Crystal, Symmetry, Case, Method, Remark, Result
VO2, P4/nmm, -, r2SCAN+D4, -, magnetic moment 0.00 μB per atom
Dy4CrMn3BeB15, Pm, -, r2SCAN meta-GGA, -, bulk modulus 188 GPa
rock-salt AlP, Fm-3m, -, r2SCAN meta-GGA, -, magnetic moment 0.00 μB per atom
HfTa2N, Immm, -, "r2SCAN, with independent particles", -, film's extinction coefficient k at 248 nm 2.06; film's refractive index n at 248 nm 2.04
FeNi3, P63/mmc, -, GGA-PBEsol, -, phonon-limited resistivity at 300 K along the best direction 2.43 μΩ cm; mean spin polarisation of a current that phonons alone scatter 95 %; size of the mean spin polarisation of a current that phonons alone scatter 95 %; largest spin polarisation along any direction of a current that phonons alone scatter 96 %
Hf7SiO16, F-43m, -, r2SCAN meta-GGA, -, volume 10.8 Å³ per atom
BaSrHgSn, F-43m, -, "strained cells' levels (r2SCAN, without spin-orbit coupling)", -, holes' deformation potential 0.2 eV
YRh3Ga2, Imma, -, r2SCAN meta-GGA, -, density 8.85 g/cm³; energy above competing phases 13 meV/atom; cohesive energy 5.19 eV/atom; states at Fermi level 0.50 per eV per atom
Dy2Fe2Te, P63/mmc, "double counting: fixed, bands: r2scan, kelvin: 600, wavelength: 5000", r2SCAN+DMFT at 600 K with no U on the anions and a fixed double counting, 4f levels left out, "paramagnet's gap in DMFT's optics 0.0 eV; reflectance at 5000 nm by DMFT 82 %; absorption coefficient at 5000 nm by DMFT 23.8 per μm; weight of the conductivity under 0.5 eV by DMFT, as a share of the bands' 82 %; solar absorptance of a flat surface by DMFT 53 %; daylight transmittance of a metal's 10 nm film by DMFT 30 %"
Cu2Mg2Hg3CdGa2Te10, C2, (010) surface, r2SCAN+rVV10, -, surface energy 0.32 J/m²
ZnIn6SbO12, R-3, -, r2SCAN meta-GGA, -, bulk modulus 154 GPa
Ga6W11Te5Se6S17, P3, -, HSE06 hybrid DFT, -, calculated least direct gap 1.01 eV
Ag4AsSe4I, I-4, -, r2SCAN meta-GGA, -, formation energy -0.16 eV per atom
Hf2Ta2C2AsP, P3m1, -, r2SCAN meta-GGA, -, density 12.14 g/cm³; cohesive energy 7.27 eV/atom; states at Fermi level 0.134 per eV per atom
SrHf2N3, P-3m1, spin-orbit: if heavy, "the Boltzmann equation for a metal (on r2SCAN's electron-phonon coupling, with PBEsol's spin-orbit correction)", -, "phonon-limited resistivity at 300 K in r2SCAN, with any correction for spin-orbit coupling 25.28 μΩ cm; phonon-limited resistivity at 300 K along the best direction 23.49 μΩ cm; ratio of the highest to the lowest resistivity by direction 1.27; mean free path of electrons at 300 K in r2SCAN, with any correction for spin-orbit coupling 7.0 nm; Drude lifetime of the electrons at 300 K in r2SCAN, with any correction for spin-orbit coupling 8.3 fs; resistivity at 300 K of a square wire 8 nm wide in r2SCAN, with any correction for spin-orbit coupling 41.0 μΩ cm"
tetragonal scheelite BiVO4, I41/a, -, r2SCAN meta-GGA, -, shear modulus 46 GPa; Young's modulus 123 GPa